DFT results

Mn2La3Sb3O14 in R-3m, no. 166 by r²SCAN+U (remark: the magnetic order is undecided) => magnetic moment 0.00 μB/atom
Pb3Sc5 in P6_3/mcm, no. 193 by PBEsol => magnetic moment 0.00 μB/atom
ZrSnTe4 in Cmc21 by HSE06+D3 => magnetic moment 0.00 μB/atom
RhAgS2 in P2_1/m, no. 11 by r²SCANh => magnetic moment 0.00 μB/atom
CaVSiO5 in P21/c by r²SCAN+U => magnetic moment 0.00 μB/atom
HfRb4Se4 in P4_2/nmc, no. 137 by r²SCAN+rVV10 => magnetic moment 0.00 μB/atom
wurtzite indium arsenide in P6_3mc, no. 186 by r²SCAN+rVV10 => magnetic moment 0.00 μB/atom
L12 CuPt3 by r²SCAN+rVV10 => magnetic moment 0.00 μB/atom
La2Ni4GaSi3 in P4mm by r2SCAN => magnetic moment 0.00 μB/atom
Pb2Rb2Te3 in C2/c, no. 15 by r²SCAN+rVV10 => magnetic moment 0.00 μB/atom
WCrO4 in C2/m, no. 12 by r2SCAN => magnetic moment 0.00 μB/atom
CdZn4Se4S in Imm2 by HSE06 => magnetic moment 0.00 μB/atom
Cr(BF4)F in C2/c by r²SCAN+U (remark: the magnetic order is undecided) => magnetic moment 0.57 μB/atom
G-phase Ni16Ta6Ge7 by r2SCAN => magnetic moment 0.00 μB/atom
PtBa2Te in Fm-3m, no. 225 by r2SCAN => magnetic moment 0.00 μB/atom
V15TaLu16O64 in I-4m2, no. 119 by r2SCAN => magnetic moment 0.00 μB/atom
Nd2NCl2F in Ibam, no. 72 by r2SCAN (remark: 4f moments left out) => magnetic moment 0.00 μB/atom
Rb6HgS4 in P63mc by r²SCAN+rVV10 => magnetic moment 0.00 μB/atom
IrSc3 in Pnma, no. 62 by r2SCAN => magnetic moment 0.00 μB/atom
tin(IV) fluoride (SnF4) in I4/mmm, no. 139 by r2SCAN => magnetic moment 0.00 μB/atom
Sn2Cd2Sb3N in C2, no. 5 by r²SCAN+rVV10 => magnetic moment 0.00 μB/atom
Ga16Cu16Te16SeS15 in P1, no. 1 by r²SCANh => magnetic moment 0.00 μB/atom
Au2Ca5 in C2/c, no. 15 by r2SCAN => magnetic moment 0.00 μB/atom
AlK3Te3 in P2_1/c, no. 14 by r²SCAN+rVV10 => magnetic moment 0.00 μB/atom